Calculated properties

According to DD-r²SCANH, a neutral Te vacancy in Ag2ZnSiTe4 (space group I-42m) (32-atom cell) has a computed largest gap near EF of 0.872 eV and a computed HOMO-LUMO gap of 0.872 eV.
At the r²SCAN+D3(BJ)-ATM level, a neutral Sb interstitial in Ca3Bi2Sb (space group P-31m) (36-atom cell) shows a computed HOMO-LUMO gap of 0.000 eV.
At the SG4 level, the (010) face of scandium gallium nitride ScGaN2 (space group Cm) (8.4 Å film) (remark: doubtful: it includes the strain energy of another functional's geometry) shows a specific surface energy of 1.40 J/m².
At the r²SCAN+D3(BJ) level, the tantalum nickel telluride TaNi2Te3 (space group P21/m) shows a mean layer spacing of 6.873 Å.
According to HSE06, the (010) face of V3W2Mo3 intermetallic (space group Immm) (4.4 Å film) (remark: doubtful: it includes the strain energy of another functional's geometry) has a specific surface energy of 3.25 J/m².
According to PBE0, the calcium magnesium fluoride CaMgF4 (space group I41md) has a Debye temperature from elastic wave velocities of 440.7 K.
At the SevenNet-l3i5 (machine-learned potential) level, a neutral O interstitial in In2GaAl3Sb6 (space group Pm) (24-atom cell, from the pure elements) shows a formation energy of -1.78 eV.
According to r2SCAN, Fe13Co2Ir intermetallic (space group P4/mmm) has a compression modulus of 195 GPa.
According to N12, PdCoNiSn4 intermetallic (space group P1) (remark: doubtful: it includes the strain energy of another functional's geometry) has an alloy formation enthalpy from the C2/m parent compounds PdNi2Sn4 and PdCo2Sn4 of -0.416 meV per atom.
At the SevenNet-0 (machine-learned potential) level, I substituting for Br (next to 2 Lu) in a sheet of LuScS2Br2 (1 in 12) shows a substitution energy E_sub of 0.62 eV.
According to PBEsol, Pb2 Se1 Te1 (space group P2/m) has a volume per atom of 30.9 Å³/atom.
At the HSE06 level, Na substituting for Te in α-TeO2 (space group P41212) (12.5% Na) (remark: doubtful: the cell isn't fully relaxed) shows a computed largest gap near EF of 0.744 eV and a computed HOMO-LUMO gap of 0.000 eV. In experiments on undoped TeO2 (α, P41212), the optical gap is 3.75 eV.